According to HSE06, Zn6HfSc5(010) in Cmmm (d_slab = 20.9 Å) (remark: doubtful: it includes the strain energy of another functional's geometry) has a surface energy σ of 1.5 J m⁻². According to BEEF-vdW, GaNi2P(010) in P2_1/c (d_slab = 8.4 Å) (remark: doubtful: it includes the strain energy of another functional's geometry) has a surface energy σ of 1.3 J m⁻². At the PBEsol level, InZn2LaMg(100) in I-4m2 (d_slab = 6.6 Å) shows a surface energy σ of 1.1 J m⁻². At the PBEsol level, the (001) surface of SrMg2Pt in Cmcm (8.1 Å film) shows a surface energy σ of 0.8 J m⁻². At the PET-MAD-S 1.6 (machine-learned potential) level, RuLa2Ca(100) in C2/m (d_slab = 18.8 Å) shows a surface energy σ of 0.4 J m⁻². At the sX-LDA level, LiN3(11-20) in R-3m (d_slab = 8.1 Å) (remark: doubtful: it includes the strain energy of another functional's geometry) shows a surface energy σ of 0.2 J m⁻². According to HSE03, SnTa(001) in P2_13 (d_slab = 10.8 Å) (remark: doubtful: it includes the strain energy of another functional's geometry) has a surface energy σ of 1.5 J m⁻². According to HISS, ordered Rb0.5K0.5C(010) in Pnma (d_slab = 8.6 Å) (remark: doubtful: it includes the strain energy of another functional's geometry) has a surface energy σ of 0.3 J m⁻². According to SevenNet-l3i5 (machine-learned potential), InAgLaSr(110) in F-43m (d_slab = 5.5 Å) has a surface energy σ of 0.4 J m⁻². At the PBEsol level, CuRh8(110) in I4/mmm (d_slab = 5.6 Å) shows a surface energy σ of 2.7 J m⁻². According to r2SCAN, IrNa2O4(001) in C2/m (d_slab = 5.2 Å) has a surface energy σ of 0.4 J m⁻². At the HSE06 level, the (110) surface of IrGe2 in Fm-3m (12.5 Å film) (remark: doubtful: it includes the strain energy of another functional's geometry) shows a surface energy σ of 1.1 J m⁻². According to PET-MAD-S 1.6 (machine-learned potential), the (11-20) surface of In3Te2 in R-3m (6.5 Å film) has a surface energy σ of 0.3 J m⁻². At the WC level, CsIBr2(11-20) in R-3m (d_slab = 6.4 Å) (remark: doubtful: it includes the strain energy of another functional's geometry) shows a surface energy σ of 0.0 J m⁻². At the r2SCAN level, Sn6GaBa2(110) in Fm-3m (d_slab = 10.8 Å) (remark: doubtful: the cell's symmetry or starting geometry may have kept it from a lower structure) shows a surface energy σ of 0.4 J m⁻². At the rev-vdW-DF2+U level, rutile CrO2(100) in P4_2/mnm (d_slab = 8.8 Å) (remark: doubtful: it includes the strain energy of another functional's geometry) shows a surface energy σ of 1.6 J m⁻².